Simulation summary

[r2SCAN meta-GGA] MgAg₃ (Pmmm, orthorhombic): formation energy = -0.10 eV/atom
[r2SCAN meta-GGA] CaTlSeI (R3m, rhombohedral): average ε∞ = 5.222, directionally averaged long-wavelength refractive index = 2.285, birefringence n∥ − n⊥ relative to the optic axis = 0.052
[HISS] HgZn₂S₂Te (P3m1, trigonal): theoretical direct band gap = 1.078 eV
[WC] η-AuSn₄ (Ccce, orthorhombic): average DOS within approximately ±0.2 eV of the Fermi level = 0.451 states/eV per atom
[DFT (PBEsol)] Ni₆Ge₂Si (P6̄2m, hexagonal): K0 = 168 GPa
[r2SCAN meta-GGA] La₂PbTiO₆ (R3̄, rhombohedral): directionally averaged hole effective mass (harmonic mean) = 0.835 m₀
[r2SCAN meta-GGA] BaTl₂S₄ (Cccm, orthorhombic): directionally averaged hole effective mass (harmonic mean) = 0.766 m₀
[r2SCAN meta-GGA] Cs₂NaInI₄ (P2/m, monoclinic), under biaxial strain of +3% in the (001) plane: softest optical mode frequency at q = 0 (negative if unstable) = 11.71 cm^-1, average ε∞ = 3.343, directionally averaged long-wavelength refractive index = 1.829
[r²SCAN+D3(BJ)] Ta₂Sn₂S₇Se (P3m1, trigonal), +1.5% uniaxial deformation along [112̄0]: unit-cell parameter a = 3.533 angstrom, unit-cell parameter c = 23.84 angstrom, crystallographic density Dx = 5.761 g/cm³, average nearest-neighbor distance = 2.520 angstrom, minimum first-shell distance around S = 2.486 angstrom, distance from sulfur to the furthest atom in its first coordination sphere = 2.548 angstrom
[HSE06 hybrid DFT] Ti₃Te₂Se (R32, rhombohedral), in the unit cell of Zr₃Te₂Se (remark: without LO-TO splitting): top zone-centre optical mode = 225 cm^-1
[r2SCAN meta-GGA] potassium bismuth sulfide (KBiS₂) (P3̄m1, trigonal): formation energy = -0.90 eV/atom
[optB88-vdW] TaTiCN (Pmn2₁, orthorhombic): average DOS within approximately ±0.2 eV of the Fermi level = 0.294 states/eV per atom